Crystal & Symmetry & System & Theory & Volume [Å³/atom] \\
\hline
monoclinic Ag$_2$Ga$_2$SeTe$_3$ & C2 & - & PBEsol & 28.4 \\
monoclinic Ag$_2$CuAl & P2/m & - & r2SCAN & 15.3 \\
tetragonal Sr$_2$NaLaIr & P4/mmm & - & r²SCAN-L & 40.5 \\
tetragonal YScIn$_2$N$_4$ & P4mm & +1% isotropic strain within the (001) plane & HISS & 12.7 \\